First-principles data

When the N<sub>O</sub>–Ti<sub>Hf</sub> center in baddeleyite-type HfO<sub>2</sub> (charge +2, at a 3-fold site of O, C1 symmetry) is calculated with RPBE at r²SCAN's lattice, the bond length r(N–O) in the defect centre is 1.385 Å.